Simulation summary

the transition state for the gas-phase ligand-exchange reaction NiCl2 + Al(C2H5)3 → Ni(C2H5)Cl + Al(C2H5)2Cl (step 2 of 2 on the singlet surface) was studied in ωB97X-D3(BJ), where its distance between the Al and Cl atoms that become bonded in the reaction equals 2.26 Å and its Al-Cl Mayer bond order (bond formed by the reaction) equals 0.67.